Simulation summary

compound	space group	case	theory	remark	result
ordered MgGeAs1.5P0.5	C2, #5	mobile electrons	r2SCAN+SOC	-	Seebeck coefficient (1e+18 cm⁻³ doping, 900 K) -715 uV/K; Seebeck coefficient (1e+19 cm⁻³ doping, 900 K) -518 uV/K; Seebeck coefficient (1e+20 cm⁻³ doping, 900 K) -326 uV/K; Seebeck coefficient (1e+21 cm⁻³ doping, 900 K) -154 uV/K
ScHCl	R-3m, #166	mobile electrons	HSE06+SOC	-	Seebeck coefficient (1e+18 cm⁻³ doping, 900 K) -33 uV/K; Seebeck coefficient (1e+19 cm⁻³ doping, 900 K) -33 uV/K; Seebeck coefficient (1e+20 cm⁻³ doping, 900 K) -37 uV/K; Seebeck coefficient (1e+21 cm⁻³ doping, 900 K) -60 uV/K
CdCN3H6I3	Cc, #9	p-type carriers	r2SCAN+SOC	-	Seebeck coefficient (1e+18 cm⁻³ doping, 900 K) 729 uV/K; Seebeck coefficient (1e+19 cm⁻³ doping, 900 K) 530 uV/K; Seebeck coefficient (1e+20 cm⁻³ doping, 900 K) 332 uV/K; Seebeck coefficient (1e+21 cm⁻³ doping, 900 K) 134 uV/K
RbCu2Br3	Cmcm, #63	mobile electrons	HSE06+SOC	-	Seebeck coefficient (1e+18 cm⁻³ doping, 900 K) -491 uV/K; Seebeck coefficient (1e+19 cm⁻³ doping, 900 K) -295 uV/K; Seebeck coefficient (1e+20 cm⁻³ doping, 900 K) -123 uV/K
MgBeSe2	I-42d, #122	p-type carriers	HSE06+SOC	-	Seebeck coefficient (1e+18 cm⁻³ doping, 900 K) 706 uV/K; Seebeck coefficient (1e+19 cm⁻³ doping, 900 K) 508 uV/K; Seebeck coefficient (1e+20 cm⁻³ doping, 900 K) 314 uV/K; Seebeck coefficient (1e+21 cm⁻³ doping, 900 K) 144 uV/K
zinc germanium nitride (ZnGeN2)	P2_1/c, #14	mobile electrons	r2SCAN+SOC	-	Seebeck coefficient (1e+18 cm⁻³ doping, 900 K) -436 uV/K; Seebeck coefficient (1e+19 cm⁻³ doping, 900 K) -244 uV/K; Seebeck coefficient (1e+20 cm⁻³ doping, 900 K) -91 uV/K
LiSr2Ge3	Fmmm, #69	mobile electrons	HSE06+SOC	-	Seebeck coefficient (1e+18 cm⁻³ doping, 900 K) -22 uV/K; Seebeck coefficient (1e+19 cm⁻³ doping, 900 K) -22 uV/K; Seebeck coefficient (1e+20 cm⁻³ doping, 900 K) -25 uV/K; Seebeck coefficient (1e+21 cm⁻³ doping, 900 K) -44 uV/K
KAg2SbS4	I-42m, #121	p-type carriers	HSE06+SOC	-	Seebeck coefficient (1e+18 cm⁻³ doping, 900 K) 589 uV/K; Seebeck coefficient (1e+19 cm⁻³ doping, 900 K) 393 uV/K; Seebeck coefficient (1e+20 cm⁻³ doping, 900 K) 212 uV/K; Seebeck coefficient (1e+21 cm⁻³ doping, 900 K) 108 uV/K
CuGa2AsTe2	I-4m2, #119	mobile electrons	HSE06+SOC	-	Seebeck coefficient (1e+18 cm⁻³ doping, 900 K) -525 uV/K; Seebeck coefficient (1e+19 cm⁻³ doping, 900 K) -358 uV/K; Seebeck coefficient (1e+20 cm⁻³ doping, 900 K) -199 uV/K
Ta2O5	Cm	electrons	r2SCAN+SOC	-	Seebeck coefficient (1e+18 cm⁻³ doping, 900 K) -766 uV/K; Seebeck coefficient (1e+19 cm⁻³ doping, 900 K) -568 uV/K; Seebeck coefficient (1e+20 cm⁻³ doping, 900 K) -370 uV/K; Seebeck coefficient (1e+21 cm⁻³ doping, 900 K) -171 uV/K
thallium hexafluoroantimonate (TlSbF6)	R-3m, #166	p-type carriers	HSE06+SOC	-	Seebeck coefficient (1e+18 cm⁻³ doping, 900 K) 831 uV/K; Seebeck coefficient (1e+19 cm⁻³ doping, 900 K) 632 uV/K; Seebeck coefficient (1e+20 cm⁻³ doping, 900 K) 434 uV/K; Seebeck coefficient (1e+21 cm⁻³ doping, 900 K) 233 uV/K
ZnAu2O4	I4_1/a, #88	mobile electrons	r2SCAN+SOC	The undoped crystal's own electrons and holes change the coefficient by 10 μV/K or more up to 10¹⁸ per cm³ at 900 K, and the second set's often at heavier doping and lower temperature too. Those values hang on the gap, and on giving electrons and holes the same relaxation time. r2SCAN usually makes a gap too narrow. HSE06 gives these bands a gap of 2.74 eV	Seebeck coefficient (1e+18 cm⁻³ doping, 900 K) -802 uV/K; Seebeck coefficient (1e+19 cm⁻³ doping, 900 K) -621 uV/K; Seebeck coefficient (1e+20 cm⁻³ doping, 900 K) -423 uV/K; Seebeck coefficient (1e+21 cm⁻³ doping, 900 K) -225 uV/K
BaSr2Si3O9	P-1, #2	p-type carriers	HSE06+SOC	-	Seebeck coefficient (1e+18 cm⁻³ doping, 900 K) 730 uV/K; Seebeck coefficient (1e+19 cm⁻³ doping, 900 K) 532 uV/K; Seebeck coefficient (1e+20 cm⁻³ doping, 900 K) 332 uV/K; Seebeck coefficient (1e+21 cm⁻³ doping, 900 K) 120 uV/K
AgSb(SO4)2	R-3, #148	mobile electrons	r2SCAN+SOC	-	Seebeck coefficient (1e+18 cm⁻³ doping, 900 K) -610 uV/K; Seebeck coefficient (1e+19 cm⁻³ doping, 900 K) -413 uV/K; Seebeck coefficient (1e+20 cm⁻³ doping, 900 K) -224 uV/K; Seebeck coefficient (1e+21 cm⁻³ doping, 900 K) -79 uV/K
La2OSeF2	R-3m, #166	mobile electrons	r2SCAN+SOC	-	Seebeck coefficient (1e+18 cm⁻³ doping, 900 K) -723 uV/K; Seebeck coefficient (1e+19 cm⁻³ doping, 900 K) -525 uV/K; Seebeck coefficient (1e+20 cm⁻³ doping, 900 K) -327 uV/K; Seebeck coefficient (1e+21 cm⁻³ doping, 900 K) -136 uV/K
BaCaGeO4	P2_1/m, #11	mobile electrons	HSE06+SOC	-	Seebeck coefficient (1e+18 cm⁻³ doping, 900 K) -535 uV/K; Seebeck coefficient (1e+19 cm⁻³ doping, 900 K) -339 uV/K; Seebeck coefficient (1e+20 cm⁻³ doping, 900 K) -157 uV/K